| Formula | Space group | Functional | Result |
|---|---|---|---|
| Sr3SnSe4 (strontium tin selenide) | R3m | HSE06 | calculated smallest direct gap 1.21 eV |
| Cs2AgYF6 (cesium silver yttrium fluoride) | Fm-3m | HSE06 | calculated smallest direct gap 5.62 eV; D_calc 4.73 g/cm³; energy relative to competing phases -10 meV per atom |
| LiClO4 | Cmcm | HSE06 | calculated smallest direct gap 7.98 eV |
| RbAgSiP2 | Fmmm | r2SCAN | calculated smallest direct gap 1.25 eV |
| Cs3SbS3 | R3c | r2SCAN | calculated smallest direct gap 2.93 eV |
| Y(CO3)F (yttrium fluorocarbonate) | P-62c | PBE0 | calculated smallest direct gap 7.49 eV; D_calc 4.44 g/cm³; energy relative to competing phases 1 meV per atom |
| KFeSe2 (potassium iron selenide) | I-42d | r2SCAN+rVV10 | calculated smallest direct gap 1.14 eV |
| Li2MnSiO4 (lithium manganese silicate) | P1 | r2SCAN+U | calculated smallest direct gap 3.82 eV |